First-principles data

Crystal; Symmetry; System; Functional; Remark; Result
clean amorphous Al₂O₃; -; "surface Al atom (bonded to 3 O, and to S of the adsorbate; 0.2 Å below the adsorbate-free surface's top heavy atom) beside intact adsorbed H2S, adsorption density 0.90 nm⁻²"; r2SCAN ΔSCF on r2SCAN+rVV10 geometries; "its lab check passed, but had no case like this; one small patch, and a learned potential made the glass; its calibration, in a metal, may not carry over; at best metastable, as a reacted form is lower"; Al 2p3/2 core-electron binding energy (CEBE) from the adsorbate-free substrate's vacuum level on a scale anchored to one measured line 79.45 eV
polar Pca2₁ phase of Hf₀.₅Zr₀.₅O₂ with 6.25 cat.% Ge and 6.25 cat.% Ti; -; zero stress, single Hf₁₄Zr₁₄Ge₂Ti₂O₆₄ SQS, single domain, axis 1 ∥ long axis, axis 3 ∥ P (fluorite reference); r2SCAN; not checked against measurements; "e31 piezoelectric coefficient -5.23 C/m2; e32 piezoelectric coefficient -3.10 C/m2; e15 piezoelectric coefficient -0.63 C/m2; e24 piezoelectric coefficient 0.49 C/m2"
beta-Si3N4; P63/m; interstitial Ge, in the lowest form on its migration path; HSE06; not checked against measurements; relaxation volume in charge state 0 4.7 Å^3
amorphous SiCN:H dielectric whose H atomic fraction is 39% (represented by Si₃₆N₂₂C₂₈H₅₄); -; reaction Si-H + H2 → Si-H + H2 of one molecule with one Si-H bond, at one 1.48 Å bond picked as typical, with the attacked Si bonded to 1 H, 1 N and 2 C, and the leaving H to 1 Si, at the transition state; r2SCAN+rVV10; "the glass is a bond-switching model; other bonds change too"; "wavenumber of the imaginary mode with the remaining glass immobilised 1148 cm⁻¹; distance between the attacked Si and the leaving H 1.76 Å; d(Si–H) between the attacked atom and the attacking atom from the molecule 1.69 Å; distance between the molecule's attacking and transferred hydrogen atoms 1.17 Å; distance of the transferred hydrogen atom from the leaving hydrogen atom 0.95 Å"
unpassivated, adsorbate-free Si(001) surface, 2×1; -; "reaction SiH3Cl(g) → SiH2Cl* + H* (dissociative adsorption; SiH2Cl goes to the Ge atom and H to the Si atom) at the two atoms of one dimer (bare Si and bare Ge), 2.36 nm² simulation cell"; transition-state theory on rev-vdW-DF2//r2SCAN+rVV10; r2SCAN+rVV10 missed its lab check on barriers; "lg(k/s⁻¹), adsorbed state → TS, at 800 °C 10.7; lg(k/s⁻¹), adsorbed state → TS, at 1000 °C 10.9"
the gas-phase reaction TiF4 + H2O → TiF3(OH) + HF; -; -; transition-state theory on r2SCAN-D4//PBE0-D3(BJ); "not checked against measurements; the saddle lies below the separated products; the barrier from the reactants' complex may be much higher"; "log10 of the effective first-order rate constant in s⁻¹ for 100 Pa of coreactant at 200 °C 0.5; log10 of the effective first-order rate constant in s⁻¹ for 100 Pa of coreactant at 300 °C 1.0; log10 of the effective first-order rate constant in s⁻¹ for 100 Pa of coreactant at 400 °C 1.4"
hexagonal YZnGa; P6₃/mmc, hexagonal; geometry optimized at the r²SCAN level; r2SCAN; -; "areal ballistic conductance for transport normal to the (0001) plane 0.255 ×10¹⁵ S/m²; areal ballistic conductance for transport normal to the (101̄0) plane 0.381 ×10¹⁵ S/m²; areal ballistic conductance for transport normal to the (112̄0) plane 0.393 ×10¹⁵ S/m²; areal ballistic conductance for transport normal to the (101̄1) plane 0.387 ×10¹⁵ S/m²"
Ge-doped BaTiO₃ perovskite (1 Ge replacing Ti per 8 f.u.); -; R3m, relaxed at zero stress, pseudocubic axes a ≤ b ≤ c, monodomain, mechanically clamped response at 0 K; PBEsol; "the same calculation in r2SCAN+rVV10 missed its lab check; seems to include a switch that may be irreversible; the cell is polar, so this may be a frozen ferroelectric's response"; "c-axis large-signal dielectric constant κ for a ±1 MV/cm field swing 239; electric polarisation induced by a 1 MV/cm field in the less polarisable sense of the c axis 5.22 μC/cm2; stored energy per unit volume at 1 MV/cm applied along c in the stiffer sense 2.44 J/cm³; ΔPc at 1 MV/cm (E ∥ c, softer sense) 36.84 μC/cm2; stored energy density at 1 MV/cm along c (softer field polarity) 3.52 J/cm³"
atomic carbon adsorbed as a layer on Mo(111); -; periodic surface cell of 1.2 square nanometres; optB88-vdW//rev-vdW-DF2; lies above a mixture of thinner and denser layers in rev-vdW-DF2; average formation energy per adsorbate at a coverage of 3.3 nm⁻², relative to gas-phase CH₄ and H₂ 1.17 eV
O vacancy near the interface of HfO₂ on SiO₂ on Si(001); -; 1.1 Å deep in amorphous HfO₂ from its first interface with SiO₂, interface 2, site bonded to 3 Hf; HISS; "one site in one model; shallow levels aren't counted; a lower structure may be missing"; "ground-state charge state in the p-type limit (EF at the Si VBM) 2 e; stable charge state at the Si CBM 0.00 e"
one Cl atom replacing one O atom in amorphous In-Ga-Zn oxide (In:Ga:Zn atomic ratio 5:1:3); -; O site, original bond lengths 1.88 Å (Ga) and 2.16, 2.18, 2.23 Å (In), Fermi energy at the CBM, relative to ½Cl₂ and ½O₂; DD-PBE0; "a learned potential made the glass; not checked against measurements; one site in one model"; "energy required to form the defect in charge state +1 2.99 eV; energy required to form the defect in charge state -1 4.20 eV"
orthorhombic NiSi; Pnma, orthorhombic; Y impurity, chemical potentials bounded by the elemental phases or spontaneous vacancy formation, competing compounds not considered; optB86b-vdW on r2SCAN geometries; "the same calculation in r2SCAN missed its lab check; this route is in doubt"; "activation energy for Ni-vacancy-mediated diffusion at equilibrium under Ni-rich conditions, referenced to the most stable site 5.78 eV; equilibrium activation energy for diffusion by the Ni vacancy mechanism, relative to its most stable site (Si-rich limit) 2.84 eV"
amorphous 1:3:2 indium-gallium-zinc oxide; -; O atom (bonded to 1 In and 2 Ga at 1.83 to 2.10 Å), defect-free, melt-quenched sample 5; r2SCAN with semicore states; "such values missed their lab check; a learned potential made the glass"; oxygen-17 quadrupolar coupling C_Q 4.65 MHz
the 180° domain wall on (31-40) in wurtzite InN; -; an IDB* with a kink every 3½ cells, whose step moves those kinks; HSE06 on r2SCAN+rVV10 geometries; not checked against measurements; "γDW 223.9 mJ/m²; ΔE‡ for a one-step displacement of the whole domain wall, per wall area 101.5 mJ/m²"
amorphous Ga2O3; -; "O atom (neighbours Ga at 1.90 Å (which has 4 O), Ga at 1.93 Å (4 O), Ga at 1.99 Å (4 O); 2.31 Å from the defect) at an O vacancy holding one H (charge +1; as H on metal; the missing O was bonded to 3 Ga; nearest metals Ga at 1.7 Å, Ga at 2.0 Å, Ga at 2.0 Å, Ga at 2.9 Å and Ga at 3.1 Å)"; r2SCAN ΔSCF; "not checked against measurements; a learned potential made the glass; without the cell's charged background, about 0.2 eV higher per unit of positive charge"; ΔEB(O 1s) with respect to the pristine-film O average 1.18 eV
amorphous Ta₂O₅ surface with an OH density of 4.7 nm⁻²; -; "MoO2Cl2 adsorbed on a full inhibitor layer of acetic acid (bound by AcOH + OH* → C2H3O2* + H2O; 3.9 per nm²), less one molecule per cell,, 1.27 nm² periodic slab model"; transition-state theory on optB88-vdW//r2SCAN+rVV10; "not checked against measurements; one patch of a glass that a learned potential made; the slab has a lower form; with estimated vibrations"; "Arrhenius activation energy of molecular desorption at 400 °C 1.74 eV; log10 k_des (k_des in s⁻¹) for desorption of the intact molecule at 250 °C 2.1; log10 k_des (k_des in s⁻¹) for desorption of the intact molecule at 400 °C 5.8; log10 k_des (k_des in s⁻¹) for desorption of the intact molecule at 550 °C 8.2"
the gas-phase dissociative ionization e⁻ + SeMe(NCO) → SeMe⁺ + NCO + 2 e⁻; -; -; r2SCAN-D4//ωB97X-D3(BJ); not checked against measurements; reaction threshold energy from thermochemistry at 0 K 11.33 eV
WBr* → W* + Br* on Si-terminated tetragonal WSi₂(112); -; -; harmonic transition-state theory on RPBE//rev-vdW-DF2; -; "200 °C forward rate constant, log10(k/s⁻¹) -1.3; 300 °C forward rate constant, log10(k/s⁻¹) 1.1; 400 °C forward rate constant, log10(k/s⁻¹) 2.8; common logarithm of the rate constant of the back reaction in s⁻¹ per site, at 300 °C and unit coverages 10.0"
a free-standing (001) film of 7 cation layers cut from monoclinic (P21/c) Hf0.5Zr0.5O2; -; Hf and Zr in alternate planes, bare; r2SCAN+rVV10; not checked against measurements; mean cation Bader charge QB in cation layer 7 from the higher-vacuum-level side 2.59 e
Mn substituting for Al at the Σ3 (112)[11̄0] symmetric tilt grain boundary in CsCl-type RuAl; -; solute coverage 2.29 atoms/nm²; r2SCAN + Landauer transport; "this method missed its lab check on pure metals' clean boundaries; what a magnetic solute adds depends strongly on the functional; the functionals differ on the solute's moment; may not be converged"; "spin-up specific resistance 1.91 fΩ m²; spin-down specific resistance 1.72 fΩ m²"
InGaZnO₄ in the amorphous phase; -; "Ga atom (with a share of the trapped electrons; neighbours O at 1.92, 1.93 and 1.96 Å; nearest metal Zn at 2.49 Å; 1.6 Å from the defect) at an O vacancy holding one H (charge -1; as H on metal; the missing O was bonded to 2 Ga and 1 Zn; nearest metals Ga at 1.6 Å, Zn at 1.6 Å, Ga at 1.9 Å, Zn at 3.6 Å and Ga at 3.8 Å)"; r2SCAN; "a learned potential made the glass; metals trap two of the electrons, and in HSE06 such forms are almost never as stable as charge +1; includes a lasting rearrangement of the glass"; ns(defect) − ns(no defect) within the same atom's sphere 0.12
bare Pt(111); -; butylphosphonic acid adsorbed, 1.07 nm² cell, gas at 10 Pa; transition-state theory on rev-vdW-DF2//r2SCAN+rVV10; "this method missed its lab check on desorption; its electronic state is in doubt"; log10 of the equilibrium fractional coverage by the intact molecule at 250 °C, ignoring reactions -2.8
Si4O5N2 on Si(001); -; "Si atom (bonded to 1 O at 1.62 Å and 3 N at 1.69 to 1.71 Å; 1.0 Å into the amorphous Si4O5N2 from the interface) in a stack"; r2SCAN ΔSCF on HSE06 geometries; "atoms' shifts narrowly missed their lab check; one small model of the interface; the frozen core made Si's shifts 12% too large in test molecules; includes this model's interface dipole"; ΔEB(Si 2p) referenced to the average line position inside the silicon 2.43 eV
reaction Ru(C6H6)(chd)* → Ru(cyclo[CCHCHCHCHCH])(chd)* + H* on Ru(0001) precovered with 3.8 CO per nm²; -; 1.59 nm² cell, chd: 1,3-cyclohexadiene; harmonic transition-state theory on RPBE//rev-vdW-DF2; -; common logarithm of the rate constant of the back reaction in s⁻¹ per site, at 300 °C and unit coverages -2.0
elementary step CH₃C(CH₂)C(CH₂)CH₂* → CH₂C(CH₂)C(CH₂)CH₂* + H* on the Ru/Si-terminated (110) surface of RuSi in the CsCl structure type; -; -; optB88-vdW//rev-vdW-DF2; not checked against measurements; reaction energy at infinite separation of the adsorbed species 0.54 eV
loss of one H atom from adsorbed CNH to the Rh(111) surface, leaving CN* and H*; -; -; RPBE//rev-vdW-DF2; not checked against measurements; reaction energy at infinite separation of the adsorbed species 0.37 eV
gas-phase dissociative electron attachment e⁻ + GaMe2(OSiH3) → GaMe(OSiH3)⁻ + CH3; -; -; PBE0-D3(BJ)//ωB97X-D3(BJ); not checked against measurements; reaction threshold energy from thermochemistry at 0 K 1.47 eV
reaction Ni(tmeda)(C2H5)Cl* + H* → Ni(tmeda)Cl* + C2H6* on Al/Ni-terminated NiAl(110); -; tmeda: tetramethylethylenediamine; harmonic transition-state theory on r2SCAN+rVV10//rev-vdW-DF2; "the same calculation in rev-vdW-DF2 missed its lab check on barriers; further bonds break past the saddle"; "log10 k_fwd (s⁻¹ per site, unit coverages) at 200 °C 5.8; log10 k_fwd (s⁻¹ per site, unit coverages) at 300 °C 7.2; log10 k_fwd (s⁻¹ per site, unit coverages) at 400 °C 8.1; common logarithm of the rate constant of the back reaction in s⁻¹ per site, at 300 °C and unit coverages -5.8"
gas-phase reaction La(NHtBu)3 → La(NHtBu)2 + NHtBu; -; -; a collision-limit estimate on r2SCAN-D4//PBE0-D3(BJ); not checked against measurements; "log10(k∞,max/s⁻¹) at 200 °C -17.6; log10(k∞,max/s⁻¹) at 300 °C -10.8; log10(k∞,max/s⁻¹) at 400 °C -6.1"
substrate-free HfO₂ film with a thickness of 6 cation layers, cut parallel to the (100) plane of the polar Pca21 crystal; -; polar axis [001], H₂O-covered surfaces (4 H₂O/25 Å² each); HSE06 on r2SCAN+rVV10 geometries; "not checked against measurements; some molecules are loosely bound and turn easily; sensitive to the arrangement of H; the k-mesh can miss a band edge"; depth of the bulk conduction band minimum below the mean vacuum level of the two faces 0.24 eV
TiN(111) capped by 1 ML O in the next-layer N positions, with one in three O bearing H; -; reaction O-H* + MoO2Cl2 → O-MoO2Cl* + HCl, 0.93 nm² periodic slab model; r2SCAN+rVV10; -; Mo-O distance of the bond formed in the reaction, in the product geometry 1.91 Å
H⁺ dissociation from aqueous [Cu(C₂O₄)(H₂O)]⁻ to form [Cu(C₂O₄)(OH)]²⁻; -; ligand, in any protonation state: oxalate; ωB97M-V/C-PCM//B3LYP-D4 with no outer waters and a literature proton hydration energy; the same calculation in ωB97M-V/SMD missed its lab check; pKa (25 °C) 12.2